- hexagonal cadmium selenide, -3% uniaxial strain along [0001]: optB88-vdW strain energy 4.312 meV atom⁻¹, σ_uniaxial (tensile > 0) -1.498 GPa
- MoAg (space group P4/mmm), +2.4% biaxial strain in the (001) plane: r2SCAN+rVV10 DOS within ~0.2 eV of EF 0.743 states/eV per atom, Fermi velocity averaged over the Fermi surface 5.853 10⁵ m/s
- InAlO3 (space group R32), +0.75% uniaxial strain along [0001]: DFT (r2SCAN) average volume per atom 10.6 Å3/atom
- TaWS₂Se₂ (space group P3m1), -0.75% biaxial strain in the (0001) plane: r2SCAN+rVV10 average volume per atom 19.9 Å3/atom
- SnN (space group Fm-3m): MACE-MPA-0 (machine-learned potential) arithmetic mean of the Voigt and Reuss shear moduli 58.83 GPa, Young's modulus (Voigt–Reuss–Hill average) 156.7 GPa, elastic tensor component C11 253.2 GPa, elastic tensor component C12 106.1 GPa, elastic tensor component C44 50.66 GPa
- ordered CdS₀.₅Se₀.₅ (space group P-4m2): DFT (PBE) (remark: doubtful) static k value 11.4
- MoSSe, nanosheet, +1.6% uniaxial strain in its plane, at right angles to a shortest lattice vector, other dimensions held: HSE06@PBE (remark: doubtful) IP 6.14 eV
- ordered PdSe₀.₅Te₀.₅ (space group P-6m2), +2% biaxial strain in the (0001) plane: PET-MAD-S 1.6 (machine-learned potential) (remark: without LO-TO splitting) highest optical phonon frequency at Γ 180 cm^-1